Calculated properties

Task: estimate the WC result for LiCu2Si (space group Fm-3m) (remark: without LO-TO splitting).
Answer: ω_max(Γ) 468 cm^-1

Q: What does DFT-r2SCAN give for SnGe4O9 (space group C2) (remark: without LO-TO splitting)?
A: The ω_max(Γ) is 956 cm^-1.

Task: estimate the DFT-PBEsol result for BaMgAu2 (space group R-3m) (remark: without LO-TO splitting).
Answer: ω_max(Γ) 254 cm^-1

Q: What does DFT-r2SCAN give for LiNbO3-type ZnGeO3 (space group R3c) (ε_[11-20] = -1%, uniaxial) (remark: without LO-TO splitting)?
A: The ω_max(Γ) is 756 cm^-1.

Q: What does DFT-PBEsol give for ordered CdSe0.375Te0.625 (space group P3m1) (remark: without LO-TO splitting)?
A: The ω_max(Γ) is 190 cm^-1.

Q: What does PET-OMAD-S (machine-learned potential) give for Li3Ti3Ir3SnSi2 (space group Imm2) ((100) biaxial strain, ε_∥ = +2.25%, ε_⊥ = 0) (remark: without LO-TO splitting)?
A: The ω_max(Γ) is 459 cm^-1.

Task: estimate the DFT-r2SCAN result for PbZnSeTe (space group P3m1) (remark: without LO-TO splitting).
Answer: ω_max(Γ) 194 cm^-1

Task: estimate the DFT-PBEsol result for rubidium gold chloride (Rb4AuCl3) (space group Cmmm) (remark: without LO-TO splitting).
Answer: ω_max(Γ) 131 cm^-1